Calculations on InGeTe (space group R3̄m) with r2SCAN+rVV10 yield a net moment of 0.00 μB/atom.
With r2SCAN+rVV10, we obtain for KNa2CoV2O8 (space group P-3) a net moment of 0.00 μB/atom.
Calculations on Ti₇Ta₃C₈ (space group Pm) with GGA-PBEsol yield a net moment of 0.00 μB/atom.
With r2SCAN+rVV10, we obtain for Cs2PbMgTe4 (space group Fddd) a net moment of 0.00 μB/atom.
With r2SCAN+rVV10, we obtain for BiScO₄ (space group P4̄2₁m) a net moment of 0.00 μB/atom.
Calculations on Ge₃Se₂S (space group P3̄m1) with r2SCAN+rVV10 yield a net moment of 0.00 μB/atom.
With r2SCANh, we obtain for Ag₇HgZrTa₇O₂₄ (space group R3) a net moment of 0.00 μB/atom.
With r2SCAN+rVV10, we obtain for AgInTe2 (space group Pna21) a net moment of 0.00 μB/atom.
Calculations on Lu₂Sc₂Te₃Se₂S₂ (space group P1̄) with r2SCANh yield a net moment of 0.00 μB/atom.
With optB86b-vdW, we obtain for Ba₃Nb₃W₂O₁₅ (space group P4/m) a net moment of 0.00 μB/atom.
With r²SCAN, we obtain for Li₁₆BeCl₁₈ (space group C222) a net moment of 0.00 μB/atom.
Calculations on Sc6ZrN7 (space group I4/mmm) with r²SCAN yield a net moment of 0.00 μB/atom.
Calculations on PrCuO₃ (space group R3̄c) with r2SCAN+U (remark: 4f moments left out) yield a net moment of 0.00 μB/atom.
Calculations on Li₃CuS₈ (space group Pc) with r²SCAN yield a net moment of 0.00 μB/atom.
With r2SCAN+rVV10, we obtain for ZnTaWN₃ (space group P6₃mc) a net moment of 0.00 μB/atom.
Calculations on Lu4CON2 (space group R-3m) with r²SCAN (remark: the magnetic order is undecided) yield a net moment of 0.00 μB/atom.